DFT results

At the PET-OMat-S (machine-learned potential) level, a (100) slab of SrCuZn3 (Cmcm) (12.0 Å slab) shows a surface formation energy of 0.66 J m⁻².

At the DFT-r2SCAN level, a (010) slab of Ag2HgSiSe3Te (Cm) (8.3 Å slab) shows a surface formation energy of 0.25 J m⁻².

At the DFT-PBEsol level, a (10-10) slab of TiPdSi (P-62m) (3.7 Å slab) shows a surface formation energy of 2.30 J m⁻².

According to MS1, a (110) slab of InTaO3 (C2/m) (12.5 Å slab) (remark: doubtful: it includes the strain energy of another functional's geometry) has a surface formation energy of 0.42 J m⁻².

At the DFT-r2SCAN level, a (100) slab of InGa2As2Sb (I-4m2) (4.2 Å slab) shows a surface formation energy of 0.48 J m⁻².

At the SevenNet-l3i5 (machine-learned potential) level, a (100) slab of CaNi4Sb2 (I4/mcm) (7.6 Å slab) shows a surface formation energy of 0.86 J m⁻².

At the DFT-PBEsol level, a (10-10) slab of InGeBr3 (R-3) (8.4 Å slab) shows a surface formation energy of 0.10 J m⁻².

At the DFT-HSE06 level, a (010) slab of FrAsH (C2/m) (8.6 Å slab) (remark: doubtful: it includes the strain energy of another functional's geometry) shows a surface formation energy of 0.35 J m⁻².

At the DFT-HSE06 level, a (010) slab of HfCo6Zn5 (Cmmm) (18.2 Å slab) (remark: doubtful: it includes the strain energy of another functional's geometry) shows a surface formation energy of 1.93 J m⁻².

At the PET-OMat-S (machine-learned potential) level, a (010) slab of MnFe2Ni3 (Amm2) (5.2 Å slab) shows a surface formation energy of 2.30 J m⁻².

At the DFT-HSE06 level, a (11-20) slab of Ba2MgAu (R3m) (9.5 Å slab) (remark: doubtful: it includes the strain energy of another functional's geometry) shows a surface formation energy of 0.41 J m⁻².

At the DFT-HSE06 level, a (0001) slab of PdAg3 (P6_3/mmc) (11.6 Å slab) (remark: doubtful: it includes the strain energy of another functional's geometry) shows a surface formation energy of 0.85 J m⁻².

According to r2SCAN+D3(BJ), a (11-20) slab of Ru3RhPt2 (P3m1) (6.8 Å slab) has a surface formation energy of 3.38 J m⁻².

At the DFT-HSE06 level, a (001) slab of Cd2CuP2O8 (P-1) (13.0 Å slab) shows a surface formation energy of 0.34 J m⁻².

According to SevenNet-0 (machine-learned potential), a (001) slab of RuNbO4 (P-42_1m) (11.5 Å slab) has a surface formation energy of 1.55 J m⁻².

At the WC level, a (010) slab of Hf2S3 (C2/m) (10.6 Å slab) (remark: doubtful: it includes the strain energy of another functional's geometry) shows a surface formation energy of 0.80 J m⁻².